DFT results

compound	space group	system	theory	remark	result
Ta2NbGe6(001) slab	C222	13.6 Å thick film	PBE	-	density of states within about 0.2 eV of the Fermi energy 0.646 states/eV per atom
MoCo	-	(101)-oriented film, thickness ≈ 8 Å, indexed as {111} in the underlying cubic cell, Ir substituted for the outermost Co	LDA (VWN)	-	density of states within about 0.2 eV of the Fermi energy 1.034 states/eV per atom
GaAl2(001) slab	I4/mmm	11.7 Å thick film	LDA	doubtful	density of states within about 0.2 eV of the Fermi energy 0.387 states/eV per atom
ZrTiSi2	Pmc21	(010) surface, 10.2 Å film	LDA	-	density of states within about 0.2 eV of the Fermi energy 0.708 states/eV per atom
AuCuSn8	C222	(010) surface, 17.4 Å film	PW91	doubtful	density of states within about 0.2 eV of the Fermi energy 0.492 states/eV per atom
HfZr(11-20) slab	P-6m2	9.5 Å thick film	WC	doubtful	density of states within about 0.2 eV of the Fermi energy 0.881 states/eV per atom
PdAl	-	(001) film, about 7 Å thick, with Pt for the outermost Al	RPBE	-	density of states within about 0.2 eV of the Fermi energy 0.406 states/eV per atom
TlAs	-	(110)-oriented film, thickness ≈ 9 Å, Bi substituted for the outermost As	PBE	-	density of states within about 0.2 eV of the Fermi energy 0.169 states/eV per atom
Pt2Bi3Sb(0001) slab	R-3	4.0 Å thick film	PBEsol	doubtful	density of states within about 0.2 eV of the Fermi energy 0.357 states/eV per atom
α-tin	-	-	PBE	doubtful	density of states within about 0.2 eV of the Fermi energy 0.091 states/eV per atom
AlCu(001) slab	C2/m	21.6 Å thick film	rVV10	-	density of states within about 0.2 eV of the Fermi energy 0.310 states/eV per atom
IrCo2Pt(100) slab	I-4m2	3.7 Å thick film	PBEsol	-	density of states within about 0.2 eV of the Fermi energy 1.569 states/eV per atom; spin polarisation near the Fermi level -47.17 %; largest local magnetic moment (spin contribution) 2.033 μ_B
2H-TaS2	P63/mmc	sheet, 1 layer	PBE+D3(BJ)	-	density of states within about 0.2 eV of the Fermi energy 0.743 states/eV per atom
AuCu3-type LaBi3(111) slab	-	8.7 Å thick film	PBE	-	density of states within about 0.2 eV of the Fermi energy 0.553 states/eV per atom
ZrTiN2(10-10) slab	R-3m	4.5 Å thick film	PBEsol	-	density of states within about 0.2 eV of the Fermi energy 0.471 states/eV per atom
PtIn2	Fm-3m	(111) surface, 11.2 Å film	PBE	doubtful: the k-mesh, or the interpolation on it, may be too coarse	density of states within about 0.2 eV of the Fermi energy 0.575 states/eV per atom